Compound & Case & Theory & Remark & Result \\
\hline
amorphous InGaZnO4 of low density (4.75 g/cm³) & O atom (bonded to 2 In, 1 Ga and 1 Zn at 1.90 to 2.22 Å), defect-free, quenched sample 5 & r²SCAN with semicore states & such values missed their lab check; a learned potential made the glass & nuclear quadrupole coupling constant C_Q of ¹⁷O -1.81 MHz \\
α-cristobalite SiO$_{2}$(101) with 4.9 Q³ silanols/nm² & C atom (in C2H6AlO3; bonded to 3 H and Al) of the adsorbed product of the step O-AlMe2* + O3 → O-AlMe(CH2-OOOH)* (earlier: AlMe3 monomer binds at O-H and loses Me as CH4), coverage = 0.61/nm2 & r²SCAN+rVV10 & the product may have lower forms & length of the C–H bond 1.10 angstrom; length of the C–Al bond 1.96 angstrom; vertical distance above the highest heavy atom of the adsorbate-free surface 1.6 angstrom \\